DFT results

tetraphosphorus hexasulfide (P4S6) in P21/c, no. 14, chlorine-on-sulfur substitution by the study of a defect in HSE06 (with r2SCAN+rVV10's lattice and size correction) => HSE06 defect acceptor level above the VBM 1.47 eV, distance of the deepest charge transition level from the closer band edge, calculated with HSE06 1.47 eV, E_C − E_D of the dopant (HSE06) 1.60 eV
BaLa2O4 in Fd-3m by DFT-HSE06 => calculated smallest direct gap 4.87 eV
cesium tetraperoxotantalate (Cs3Ta(O2)4) in I-42m, no. 121 by DFT-HSE06 => calculated band gap 5.47 eV
HfMoN2 in Pnma, (112) surface by DFT-r2SCAN => γ_surf 2.08 J m-2
yttrium disilicate (Y2Si2O7) in P21/m, no. 11, (012) surface plane by DFT-r2SCAN => γ_surf 1.22 J m-2
rock-salt yttrium nitride(100) surface by r2SCAN+rVV10 => γ_surf 1.33 J m-2
MnFe4Ga(01-14) surface in P3m1, no. 156 by DFT-r2SCAN => γ_surf 2.13 J m-2
hexagonal GaTe in P63/mmc, no spin by r2SCAN+rVV10 => formation energy per atom -0.41 eV atom⁻¹; vs measured: GaTe (C2/m): formation enthalpy = -78.8 kJ/mol (298 K, calorimetry)